Calculated properties

DFT-HSE06 gives Mo6N (#162) a ΔE_f of 0.14 eV/atom.
SG4 gives Hf2ZrIn9 (#69) a ΔE_f of -0.22 eV/atom.
TPSS gives ScRh2NiB (P4/mmm) (remark: doubtful: it includes the strain energy of another functional's geometry) a ΔE_f of -0.69 eV/atom.
PET-OMAD-S+D3(BJ) (machine-learned potential) gives CdHgBe5S7 (#160) a ΔE_f of -0.87 eV/atom.
DFT-r2SCAN gives MgCdZn4Se6 (Pmm2) a ΔE_f of -0.92 eV/atom.
rVV10 predicts that CaBi2O4 (C2/m) has a ΔE_f of -1.86 eV/atom.
DFT-PBEsol predicts that Ga3Ge (Fm-3m) has a ΔE_f of 0.08 eV/atom.
DFT-PBEsol predicts that MgCdZn2S4 (#8) has a ΔE_f of -0.92 eV/atom.